crystal	system	method	remark	highest optical phonon frequency at Γ [cm-1]
chalcopyrite CdSiAs2	+3% biaxial strain parallel to (001)	PBE+D3(BJ)	without LO-TO splitting	381